First-principles data

| Formula | Symmetry | Theory | Result |
|---|---|---|---|
| Al3PAs2 | P3m1 | GFN1-xTB (tight binding) | Voigt–Reuss–Hill shear modulus 31.04 GPa; E_VRH 80.88 GPa; C11 117.8 GPa; C12 47.85 GPa; C13 39.34 GPa; C33 126.0 GPa |
| hexagonal intermetallic ZrNi2In | P6_3/mmc | MACE-MPA-0 (machine-learned potential) | Voigt–Reuss–Hill shear modulus 58.50 GPa; E_VRH 153.4 GPa; C11 215.3 GPa; C12 100.1 GPa; C13 88.47 GPa; C33 236.6 GPa |
| cubic intermetallic MgPt6Ag | Fm-3m | SG4 | Voigt–Reuss–Hill shear modulus 77.79 GPa; E_VRH 209.7 GPa; C11 297.0 GPa; C12 196.7 GPa; C44 104.4 GPa; ν_VRH 0.348 |
| tetragonal CdFe2SiP | I4mm | DFT (PBEsol) | Voigt–Reuss–Hill shear modulus 41.32 GPa; E_VRH 114.5 GPa; C11 214.2 GPa; C12 184.1 GPa; C13 109.0 GPa; C33 273.6 GPa |
| monoclinic Cd2Hg4SeS5 | Cm | Stillinger-Weber (force field) | Voigt–Reuss–Hill shear modulus 28.01 GPa; E_VRH 73.29 GPa; highest Gamma-point phonon wavenumber of the calculated cell 358.5 cm-1; mixing energy relative to CdHg2S3 and CdHg2Se3 in the Cmc21 structure 1.027 meV per atom; ν_VRH 0.308; polycrystalline P-wave velocity 3.833 km s⁻¹ |
| monoclinic yttrium lead germanide Y4PbGe7 | Cm | DFT (PBEsol) | Voigt–Reuss–Hill shear modulus 41.98 GPa; E_VRH 105.9 GPa; highest Gamma-point phonon wavenumber of the calculated cell 226.2 cm-1; mixing energy relative to YGe2 and YPb2 in the Cmcm structure 67.75 meV per atom; ν_VRH 0.261; polycrystalline P-wave velocity 4.339 km s⁻¹ |
| monoclinic HgZn3TeS3 | Cm | PET-OMAD-S (machine-learned potential) | Voigt–Reuss–Hill shear modulus 24.83 GPa; E_VRH 65.79 GPa; highest Gamma-point phonon wavenumber of the calculated cell 308.3 cm-1; mixing energy relative to HgZn3S4 and HgZn3Te4 in the Cm structure 29.03 meV per atom; ν_VRH 0.325; polycrystalline P-wave velocity 4.108 km s⁻¹ |
| In3GaS2Se4 | P1 | DFT (PBEsol) | Voigt–Reuss–Hill shear modulus 14.58 GPa; E_VRH 36.74 GPa; highest Gamma-point phonon wavenumber of the calculated cell 364.7 cm-1; mixing energy relative to Ga2SSe2 and In2SSe2 in the Imm2 structure 2.122 meV per atom; ν_VRH 0.260; polycrystalline P-wave velocity 3.013 km s⁻¹ |